missing oxygen atom in the amorphous InGaZnO4 network, 168-atom supercell, sample 2, E_F at the CBM, referenced to ½O2 by DFT-r2SCAN (remark: a learned potential made the glass; not checked against measurements) -> sum of the lowest formation energy and the long-range migration barrier, charge +2 3.07 eV